{"formula": "amorphous In-Zn-O with In:Zn = 5:1", "case": "H atom (of a hydroxyl; nearest O at 1.002 and 1.64 Å; its O has In at 2.22 Å (which has 5 O), In at 2.26 Å (5 O), In at 2.27 Å (6 O)) at interstitial H (charge +1; as a hydroxyl; nearest metals In at 2.5 Å, In at 2.6 Å, In at 2.7 Å, In at 2.8 Å and Zn at 2.9 Å)", "xc": "HSE06 on r2SCAN geometries", "remark": "such values missed their lab check, which had only other elements; a learned potential made the glass", "²H quadrupole coupling constant C_Q [MHz]": 0.188, "quadrupole asymmetry parameter η": 0.06}
{"formula": "amorphous In-Ga-O with In:Ga = 1:5", "case": "H atom (neighbours Ga at 1.65 Å (which has 4 O), In at 2.01 Å (5 O); nearest O at 2.65 and 2.75 Å) at an O vacancy holding one H (charge +1; as H on metal; the missing O was bonded to 1 In and 2 Ga; nearest metals Ga at 2.0 Å, In at 2.1 Å, Ga at 3.0 Å, Ga at 3.1 Å and Ga at 3.6 Å)", "xc": "LAK on r2SCAN geometries", "remark": "such values missed their lab check, which had only other elements; a learned potential made the glass", "²H quadrupole coupling constant C_Q [MHz]": 0.059, "quadrupole asymmetry parameter η": 0.45}
{"formula": "amorphous In-Zn-O with In:Zn = 2:1", "case": "H atom (of a hydroxyl; nearest O at 0.976 and 2.01 Å; its O has Zn at 1.98 Å (which has 5 O), Zn at 2.19 Å (5 O), In at 2.28 Å (4 O)) at interstitial H (charge -1; as a hydroxyl; nearest metals Zn at 2.5 Å, Zn at 2.7 Å, In at 2.7 Å, In at 3.0 Å and In at 3.0 Å)", "xc": "LAK on r2SCAN geometries", "remark": "such values missed their lab check, which had only other elements; a learned potential made the glass; the structure isn't a minimum in HSE06; it may ionize in a larger cell; metals trap two of the electrons, and in HSE06 such forms are almost never as stable as charge +1; includes a lasting rearrangement of the glass", "²H quadrupole coupling constant C_Q [MHz]": 0.259, "quadrupole asymmetry parameter η": 0.02}
{"formula": "a-InGaZnO (In:Ga:Zn = 3:1:1)", "case": "H atom (of a hydroxyl; nearest O at 0.981 and 1.93 Å; its O has Ga at 1.96 Å (which has 6 O), In at 2.14 Å (5 O)) at an O vacancy holding two H (charge +2; as one H on metal and a hydroxyl; the missing O was bonded to 2 In and 1 Ga; nearest metals Ga at 1.7 Å, In at 2.3 Å, In at 2.9 Å, In at 3.3 Å and Zn at 3.4 Å)", "xc": "DFT-r2SCAN", "remark": "such values missed their lab check, which had only other elements; a learned potential made the glass; includes a lasting rearrangement of the glass", "²H quadrupole coupling constant C_Q [MHz]": 0.243, "quadrupole asymmetry parameter η": 0.11}
{"formula": "amorphous In-Ga-O with In:Ga = 3:1", "case": "H atom (neighbours In at 1.72 Å (which has 5 O); nearest O at 2.52 and 2.56 Å) at an O vacancy holding one H (charge -1; as H on metal; the missing O was bonded to 3 In and 1 Ga; nearest metals Ga at 1.7 Å, In at 1.9 Å, In at 2.4 Å, In at 2.5 Å and In at 3.6 Å)", "xc": "HSE06 on r2SCAN geometries", "remark": "such values missed their lab check, which had only other elements; a learned potential made the glass; it may ionize in a larger cell; metals trap two of the electrons, and in HSE06 such forms are almost never as stable as charge +1", "²H quadrupole coupling constant C_Q [MHz]": 0.065, "quadrupole asymmetry parameter η": 0.04}
{"formula": "a-InGaZnO (In:Ga:Zn = 2:1:1)", "case": "H atom (neighbours Ga at 1.55 Å (which has 3 O); nearest O at 2.52 and 2.59 Å) at an O vacancy with one H 2.3 Å away (charge -1; as H on metal; the missing O was bonded to 1 In and 2 Ga; the metals nearest to the vacant site are Ga at 1.7 Å, In at 1.7 Å, Ga at 2.2 Å, Zn at 3.2 Å and In at 3.2 Å)", "xc": "LAK on r2SCAN geometries", "remark": "such values missed their lab check, which had only other elements; a learned potential made the glass; it may ionize in a larger cell; metals trap two of the electrons, and in HSE06 such forms are almost never as stable as charge +1", "²H quadrupole coupling constant C_Q [MHz]": 0.085, "quadrupole asymmetry parameter η": 0.06}
{"formula": "amorphous InGaZnO4", "case": "H atom (neighbours Ga at 1.62 Å (which has 5 O), In at 1.81 Å (4 O); nearest O at 2.25 and 2.32 Å) at an O vacancy with one H 3.5 Å away (charge -1; as H on metal; the missing O was bonded to 3 In and 1 Ga; the metals nearest to the vacant site are In at 1.6 Å, In at 1.8 Å, In at 2.2 Å, Zn at 3.5 Å and Ga at 3.6 Å)", "xc": "DFT-r2SCAN", "remark": "such values missed their lab check, which had only other elements; a learned potential made the glass; metals trap two of the electrons, and in HSE06 such forms are almost never as stable as charge +1", "²H quadrupole coupling constant C_Q [MHz]": 0.102, "quadrupole asymmetry parameter η": 0.14}
{"formula": "amorphous In-Ga-Zn oxide (In:Ga:Zn = 2:3:1)", "case": "H atom (neighbours Ga at 1.62 Å (which has 3 O), In at 2.16 Å (5 O); nearest O at 2.69 and 2.78 Å) at an O vacancy holding two H (charge +2; as one H on metal and a hydroxyl; the missing O was bonded to 1 In, 2 Ga and 1 Zn; nearest metals Ga at 1.8 Å, Ga at 2.3 Å, In at 2.4 Å, Zn at 2.8 Å and Ga at 3.4 Å)", "xc": "LAK on r2SCAN geometries", "remark": "such values missed their lab check, which had only other elements; a learned potential made the glass", "²H quadrupole coupling constant C_Q [MHz]": 0.064, "quadrupole asymmetry parameter η": 0.38}